First-principles data

Crystal & System & Method & Remark & Result \\
\hline
gas-phase reaction GaMe3 + NH3 → GaMe2(NH2) + CH4 & - & transition-state theory on PBE0-D3(BJ) & not checked against measurements; the barrier from the reactants' complex may be much higher & base-10 logarithm of the per-molecule reaction rate in s⁻¹ at 200 °C and p(co-reactant) = 100 Pa -4.4; base-10 logarithm of the per-molecule reaction rate in s⁻¹ at 300 °C and p(co-reactant) = 100 Pa -3.1; base-10 logarithm of the per-molecule reaction rate in s⁻¹ at 400 °C and p(co-reactant) = 100 Pa -2.2 \\
gas-phase reaction AlCp3 + H2O → AlCp2(OH) + CpH & - & transition-state theory on CCSD(T)//PBE0-D3(BJ) & not checked against measurements; the reactants first form a complex; the barrier from the reactants' complex may be much higher & base-10 logarithm of the per-molecule reaction rate in s⁻¹ at 200 °C and p(co-reactant) = 100 Pa 4.4; base-10 logarithm of the per-molecule reaction rate in s⁻¹ at 300 °C and p(co-reactant) = 100 Pa 3.9; base-10 logarithm of the per-molecule reaction rate in s⁻¹ at 400 °C and p(co-reactant) = 100 Pa 3.5 \\
the gas-phase reaction AsH2(tBu) + NH3 → AsH2(NH2) + isobutane & - & transition-state theory on CCSD(T)//PBE0-D3(BJ) & not checked against measurements; the barrier from the reactants' complex may be much higher & base-10 logarithm of the per-molecule reaction rate in s⁻¹ at 200 °C and p(co-reactant) = 100 Pa -27.9; base-10 logarithm of the per-molecule reaction rate in s⁻¹ at 300 °C and p(co-reactant) = 100 Pa -22.6; base-10 logarithm of the per-molecule reaction rate in s⁻¹ at 400 °C and p(co-reactant) = 100 Pa -18.8 \\
gas-phase reaction Zn(OtBu)2 + H2S → Zn(OtBu)(SH) + tBuOH & - & transition-state theory on ωB97M-V//PBE0-D3(BJ) & not checked against measurements; the reactants first form a complex; the barrier from the reactants' complex may be much higher & base-10 logarithm of the per-molecule reaction rate in s⁻¹ at 200 °C and p(co-reactant) = 100 Pa 3.3; base-10 logarithm of the per-molecule reaction rate in s⁻¹ at 300 °C and p(co-reactant) = 100 Pa 3.1; base-10 logarithm of the per-molecule reaction rate in s⁻¹ at 400 °C and p(co-reactant) = 100 Pa 2.9 \\
gas-phase reaction MnCp2 + HF → MnCpF + CpH & - & transition-state theory on ωB97M-V//PBE0-D3(BJ) & not checked against measurements; a ground state's spin is unsure; the reactants first form a complex; the barrier from the reactants' complex may be much higher & base-10 logarithm of the per-molecule reaction rate in s⁻¹ at 200 °C and p(co-reactant) = 100 Pa 2.5; base-10 logarithm of the per-molecule reaction rate in s⁻¹ at 300 °C and p(co-reactant) = 100 Pa 2.4; base-10 logarithm of the per-molecule reaction rate in s⁻¹ at 400 °C and p(co-reactant) = 100 Pa 2.4 \\
gas-phase reaction SiH2Cl2 + HF → SiHFCl2 + H2 & - & transition-state theory on CCSD(T)//PBE0-D3(BJ) & not checked against measurements; the barrier from the reactants' complex may be much higher & base-10 logarithm of the per-molecule reaction rate in s⁻¹ at 200 °C and p(co-reactant) = 100 Pa -11.9; base-10 logarithm of the per-molecule reaction rate in s⁻¹ at 300 °C and p(co-reactant) = 100 Pa -9.2; base-10 logarithm of the per-molecule reaction rate in s⁻¹ at 400 °C and p(co-reactant) = 100 Pa -7.3 \\
gas-phase reaction Hf(OMe)4 + H2S → Hf(OMe)3(SH) + MeOH & - & transition-state theory on PBE0-D3(BJ) & not checked against measurements; the saddle lies below the separated products; the barrier from the reactants' complex may be much higher & base-10 logarithm of the per-molecule reaction rate in s⁻¹ at 200 °C and p(co-reactant) = 100 Pa 2.3; base-10 logarithm of the per-molecule reaction rate in s⁻¹ at 300 °C and p(co-reactant) = 100 Pa 2.5; base-10 logarithm of the per-molecule reaction rate in s⁻¹ at 400 °C and p(co-reactant) = 100 Pa 2.6 \\
the gas-phase reaction WOF4 + H2 → W(O)HF3 + HF & - & transition-state theory on r²SCAN-D4//PBE0-D3(BJ) & not checked against measurements & base-10 logarithm of the per-molecule reaction rate in s⁻¹ at 200 °C and p(co-reactant) = 100 Pa -13.2; base-10 logarithm of the per-molecule reaction rate in s⁻¹ at 300 °C and p(co-reactant) = 100 Pa -10.1; base-10 logarithm of the per-molecule reaction rate in s⁻¹ at 400 °C and p(co-reactant) = 100 Pa -8.0 \\
gas-phase reaction AlF3 + H2S → AlF2(SH) + HF & - & transition-state theory on ωB97M(2)//PBE0-D3(BJ) & not checked against measurements; the saddle lies below the separated products; the barrier from the reactants' complex may be much higher & base-10 logarithm of the per-molecule reaction rate in s⁻¹ at 200 °C and p(co-reactant) = 100 Pa 0.3; base-10 logarithm of the per-molecule reaction rate in s⁻¹ at 300 °C and p(co-reactant) = 100 Pa 1.5; base-10 logarithm of the per-molecule reaction rate in s⁻¹ at 400 °C and p(co-reactant) = 100 Pa 2.4 \\
gas-phase reaction SiMe3(OMe) + NH3 → SiMe3(NH2) + MeOH & - & transition-state theory on ωB97M(2)//PBE0-D3(BJ) & not checked against measurements; the barrier from the reactants' complex may be much higher & base-10 logarithm of the per-molecule reaction rate in s⁻¹ at 200 °C and p(co-reactant) = 100 Pa -14.4; base-10 logarithm of the per-molecule reaction rate in s⁻¹ at 300 °C and p(co-reactant) = 100 Pa -11.5; base-10 logarithm of the per-molecule reaction rate in s⁻¹ at 400 °C and p(co-reactant) = 100 Pa -9.4 \\
gas-phase reaction Al(NEtMe)3 + H2O → Al(NEtMe)2(OH) + HNEtMe & - & transition-state theory on ωB97M-V//PBE0-D3(BJ) & not checked against measurements; the saddle lies below the separated products; the reactants first form a complex; the barrier from the reactants' complex may be much higher & base-10 logarithm of the per-molecule reaction rate in s⁻¹ at 300 °C and p(co-reactant) = 100 Pa 6.3; base-10 logarithm of the per-molecule reaction rate in s⁻¹ at 400 °C and p(co-reactant) = 100 Pa 5.6 \\
gas-phase reaction Mg(OMe)2 + NH3 → Mg(NH2)(OMe) + MeOH & - & transition-state theory on PBE0-D3(BJ) & not checked against measurements; the saddle lies below the separated products; the reactants first form a complex; the barrier from the reactants' complex may be much higher & base-10 logarithm of the per-molecule reaction rate in s⁻¹ at 200 °C and p(co-reactant) = 100 Pa 1.6; base-10 logarithm of the per-molecule reaction rate in s⁻¹ at 300 °C and p(co-reactant) = 100 Pa 2.8; base-10 logarithm of the per-molecule reaction rate in s⁻¹ at 400 °C and p(co-reactant) = 100 Pa 3.6 \\
gas-phase reaction PF3 + H2O → PF2(OH) + HF & - & transition-state theory on ωB97M(2)//PBE0-D3(BJ) & not checked against measurements; the barrier from the reactants' complex may be much higher & base-10 logarithm of the per-molecule reaction rate in s⁻¹ at 200 °C and p(co-reactant) = 100 Pa -12.9; base-10 logarithm of the per-molecule reaction rate in s⁻¹ at 300 °C and p(co-reactant) = 100 Pa -10.2; base-10 logarithm of the per-molecule reaction rate in s⁻¹ at 400 °C and p(co-reactant) = 100 Pa -8.2 \\
gas-phase reaction HfCl4 + H2O → HfCl3(OH) + HCl & - & transition-state theory on r²SCAN-D4//PBE0-D3(BJ) & not checked against measurements; the saddle lies below the separated products; the barrier from the reactants' complex may be much higher & base-10 logarithm of the per-molecule reaction rate in s⁻¹ at 200 °C and p(co-reactant) = 100 Pa 2.5; base-10 logarithm of the per-molecule reaction rate in s⁻¹ at 300 °C and p(co-reactant) = 100 Pa 2.7; base-10 logarithm of the per-molecule reaction rate in s⁻¹ at 400 °C and p(co-reactant) = 100 Pa 2.8 \\
gas-phase reaction Mo(EtCp)2H2 + H2 → Mo(EtCp)H3 + EtCpH & - & transition-state theory on ωB97M-V//PBE0-D3(BJ) & not checked against measurements; the saddle lies below the separated products; unsure, as CCSD(T) disagrees; a ground state's spin is unsure; the products need a change of spin; oxidative addition wasn't searched & base-10 logarithm of the per-molecule reaction rate in s⁻¹ at 200 °C and p(co-reactant) = 100 Pa -28.3; base-10 logarithm of the per-molecule reaction rate in s⁻¹ at 300 °C and p(co-reactant) = 100 Pa -22.7; base-10 logarithm of the per-molecule reaction rate in s⁻¹ at 400 °C and p(co-reactant) = 100 Pa -18.7 \\
gas-phase reaction BCl3 + NH3 → BCl2(NH2) + HCl & - & transition-state theory on ωB97M(2)//PBE0-D3(BJ) & not checked against measurements; the barrier from the reactants' complex may be much higher & base-10 logarithm of the per-molecule reaction rate in s⁻¹ at 200 °C and p(co-reactant) = 100 Pa 0.2; base-10 logarithm of the per-molecule reaction rate in s⁻¹ at 300 °C and p(co-reactant) = 100 Pa 0.7; base-10 logarithm of the per-molecule reaction rate in s⁻¹ at 400 °C and p(co-reactant) = 100 Pa 1.0 \\
the gas-phase reaction InMe2(dmp) + H2O → InMe2(OH) + NMe2Pr & dmp: 3-dimethylaminopropyl & transition-state theory on r²SCAN-D4//PBE0-D3(BJ) & not checked against measurements; the barrier from the reactants' complex may be much higher & base-10 logarithm of the per-molecule reaction rate in s⁻¹ at 200 °C and p(co-reactant) = 100 Pa -4.0; base-10 logarithm of the per-molecule reaction rate in s⁻¹ at 300 °C and p(co-reactant) = 100 Pa -2.9; base-10 logarithm of the per-molecule reaction rate in s⁻¹ at 400 °C and p(co-reactant) = 100 Pa -2.1 \\
the gas-phase reaction ZrBr4 + H2O → ZrBr3(OH) + HBr & - & transition-state theory on PBE0-D3(BJ) & not checked against measurements; the saddle lies below the separated products; the barrier from the reactants' complex may be much higher & base-10 logarithm of the per-molecule reaction rate in s⁻¹ at 200 °C and p(co-reactant) = 100 Pa 1.1; base-10 logarithm of the per-molecule reaction rate in s⁻¹ at 300 °C and p(co-reactant) = 100 Pa 1.6; base-10 logarithm of the per-molecule reaction rate in s⁻¹ at 400 °C and p(co-reactant) = 100 Pa 1.9 \\
gas-phase reaction BH3 + H2S → BH2(SH) + H2 & - & transition-state theory on CCSD(T)//PBE0-D3(BJ) & not checked against measurements; the barrier from the reactants' complex may be much higher & base-10 logarithm of the per-molecule reaction rate in s⁻¹ at 200 °C and p(co-reactant) = 100 Pa 0.6; base-10 logarithm of the per-molecule reaction rate in s⁻¹ at 300 °C and p(co-reactant) = 100 Pa 1.1; base-10 logarithm of the per-molecule reaction rate in s⁻¹ at 400 °C and p(co-reactant) = 100 Pa 1.5 \\
gas-phase reaction Ta(NEt2)5 + H2S → Ta(NEt2)4(SH) + HNEt2 & - & transition-state theory on ωB97M-V//PBE0-D3(BJ) & not checked against measurements; the barrier from the reactants' complex may be much higher & base-10 logarithm of the per-molecule reaction rate in s⁻¹ at 200 °C and p(co-reactant) = 100 Pa -3.3; base-10 logarithm of the per-molecule reaction rate in s⁻¹ at 300 °C and p(co-reactant) = 100 Pa -2.5; base-10 logarithm of the per-molecule reaction rate in s⁻¹ at 400 °C and p(co-reactant) = 100 Pa -1.9 \\
gas-phase reaction PdCp(allyl) + NH3 → PdCp(NH2) + propene & - & transition-state theory on PBE0-D3(BJ) & not checked against measurements; the saddle lies below the separated products; a ground state's spin is unsure; the barrier from the reactants' complex may be much higher & base-10 logarithm of the per-molecule reaction rate in s⁻¹ at 200 °C and p(co-reactant) = 100 Pa -7.7; base-10 logarithm of the per-molecule reaction rate in s⁻¹ at 300 °C and p(co-reactant) = 100 Pa -5.8; base-10 logarithm of the per-molecule reaction rate in s⁻¹ at 400 °C and p(co-reactant) = 100 Pa -4.6 \\
the gas-phase reaction Pt(MeCp)Me3 + H2 → PtHMe3 + MeCpH & - & transition-state theory on ωB97M(2)//PBE0-D3(BJ) & not checked against measurements; the saddle lies below the separated products; a species has a lower, rearranged form; oxidative addition wasn't searched & base-10 logarithm of the per-molecule reaction rate in s⁻¹ at 200 °C and p(co-reactant) = 100 Pa -15.6; base-10 logarithm of the per-molecule reaction rate in s⁻¹ at 300 °C and p(co-reactant) = 100 Pa -12.2; base-10 logarithm of the per-molecule reaction rate in s⁻¹ at 400 °C and p(co-reactant) = 100 Pa -9.8 \\
gas-phase reaction Ru(allyl)2(cod) + H2 → Ru(allyl)H(cod) + propene & cod: 1,5-cyclooctadiene & transition-state theory on PBE0-D3(BJ) & not checked against measurements; oxidative addition wasn't searched & base-10 logarithm of the per-molecule reaction rate in s⁻¹ at 200 °C and p(co-reactant) = 100 Pa -6.7; base-10 logarithm of the per-molecule reaction rate in s⁻¹ at 300 °C and p(co-reactant) = 100 Pa -4.7; base-10 logarithm of the per-molecule reaction rate in s⁻¹ at 400 °C and p(co-reactant) = 100 Pa -3.3 \\
gas-phase reaction Zr(OiPr)4 + H2S → Zr(OiPr)3(SH) + iPrOH & - & transition-state theory on r²SCAN-D4//PBE0-D3(BJ) & not checked against measurements; the saddle lies below the separated products; the barrier from the reactants' complex may be much higher & base-10 logarithm of the per-molecule reaction rate in s⁻¹ at 200 °C and p(co-reactant) = 100 Pa 1.0; base-10 logarithm of the per-molecule reaction rate in s⁻¹ at 300 °C and p(co-reactant) = 100 Pa 1.0; base-10 logarithm of the per-molecule reaction rate in s⁻¹ at 400 °C and p(co-reactant) = 100 Pa 0.9 \\
gas-phase reaction SnI4 + H2S → SnI3(SH) + HI & - & transition-state theory on ωB97M(2)//PBE0-D3(BJ) & not checked against measurements; the barrier from the reactants' complex may be much higher & base-10 logarithm of the per-molecule reaction rate in s⁻¹ at 200 °C and p(co-reactant) = 100 Pa -9.0; base-10 logarithm of the per-molecule reaction rate in s⁻¹ at 300 °C and p(co-reactant) = 100 Pa -6.8; base-10 logarithm of the per-molecule reaction rate in s⁻¹ at 400 °C and p(co-reactant) = 100 Pa -5.3 \\
the gas-phase reaction SeEt2 + HF → SeEtF + C2H6 & - & transition-state theory on ωB97M-V//PBE0-D3(BJ) & not checked against measurements; the barrier from the reactants' complex may be much higher & base-10 logarithm of the per-molecule reaction rate in s⁻¹ at 200 °C and p(co-reactant) = 100 Pa -29.4; base-10 logarithm of the per-molecule reaction rate in s⁻¹ at 300 °C and p(co-reactant) = 100 Pa -23.7; base-10 logarithm of the per-molecule reaction rate in s⁻¹ at 400 °C and p(co-reactant) = 100 Pa -19.6 \\
gas-phase reaction La(OiPr)3 + H2O → La(OH)(OiPr)2 + iPrOH & - & transition-state theory on r²SCAN-D4//PBE0-D3(BJ) & not checked against measurements; the saddle lies below the separated products; the reactants first form a complex; the barrier from the reactants' complex may be much higher; at the collision or kT/h limit & base-10 logarithm of the per-molecule reaction rate in s⁻¹ at 400 °C and p(co-reactant) = 100 Pa 6.9 \\
gas-phase reaction BCl3 + H2O → BCl2(OH) + HCl & - & transition-state theory on r²SCAN-D4//PBE0-D3(BJ) & not checked against measurements; the barrier from the reactants' complex may be much higher & base-10 logarithm of the per-molecule reaction rate in s⁻¹ at 200 °C and p(co-reactant) = 100 Pa 0.0; base-10 logarithm of the per-molecule reaction rate in s⁻¹ at 300 °C and p(co-reactant) = 100 Pa 0.6; base-10 logarithm of the per-molecule reaction rate in s⁻¹ at 400 °C and p(co-reactant) = 100 Pa 1.0 \\
gas-phase reaction ZrEt4 + H2S → ZrEt3(SH) + C2H6 & - & transition-state theory on r²SCAN-D4//PBE0-D3(BJ) & not checked against measurements; the barrier from the reactants' complex may be much higher & base-10 logarithm of the per-molecule reaction rate in s⁻¹ at 200 °C and p(co-reactant) = 100 Pa 1.4; base-10 logarithm of the per-molecule reaction rate in s⁻¹ at 300 °C and p(co-reactant) = 100 Pa 1.4; base-10 logarithm of the per-molecule reaction rate in s⁻¹ at 400 °C and p(co-reactant) = 100 Pa 1.4 \\
gas-phase reaction InEt3 + H2S → InEt2(SH) + C2H6 & - & transition-state theory on PBE0-D3(BJ) & not checked against measurements; the barrier from the reactants' complex may be much higher & base-10 logarithm of the per-molecule reaction rate in s⁻¹ at 200 °C and p(co-reactant) = 100 Pa 0.1; base-10 logarithm of the per-molecule reaction rate in s⁻¹ at 300 °C and p(co-reactant) = 100 Pa 0.5; base-10 logarithm of the per-molecule reaction rate in s⁻¹ at 400 °C and p(co-reactant) = 100 Pa 0.7 \\
gas-phase reaction SiPh(OMe)3 + HF → SiPhF(OMe)2 + MeOH & - & transition-state theory on r²SCAN-D4//PBE0-D3(BJ) & not checked against measurements; the barrier from the reactants' complex may be much higher & base-10 logarithm of the per-molecule reaction rate in s⁻¹ at 200 °C and p(co-reactant) = 100 Pa -2.8; base-10 logarithm of the per-molecule reaction rate in s⁻¹ at 300 °C and p(co-reactant) = 100 Pa -2.0; base-10 logarithm of the per-molecule reaction rate in s⁻¹ at 400 °C and p(co-reactant) = 100 Pa -1.4 \\
gas-phase reaction Ni(EtCp)2 + H2O → Ni(EtCp)(OH) + EtCpH & - & transition-state theory on ωB97M(2)//PBE0-D3(BJ) & not checked against measurements; the barrier from the reactants' complex may be much higher & base-10 logarithm of the per-molecule reaction rate in s⁻¹ at 200 °C and p(co-reactant) = 100 Pa -12.3; base-10 logarithm of the per-molecule reaction rate in s⁻¹ at 300 °C and p(co-reactant) = 100 Pa -9.8; base-10 logarithm of the per-molecule reaction rate in s⁻¹ at 400 °C and p(co-reactant) = 100 Pa -8.0 \\